DFT results

We ran r²SCAN+rVV10 on one H2O molecule in low-density SiO2 glass (saddle-point configuration at one amorphous cell's bottleneck, nearest atom 3.04 Å from the bottleneck center in the gas-free matrix, minimum penetrant–matrix distance H–O 2.51 Å) (remark: the glass is a bond-switching model; one of the path's saddles is unconfirmed, so the barrier may be too low; a lower path may be missing) and found that its sum of the net Bader charges of the molecule's atoms is -0.01 e, its maximum bond length in the molecule is 0.966 Å, its maximum host-atom displacement is 0.13 Å and its glass strain energy is 0.02 eV.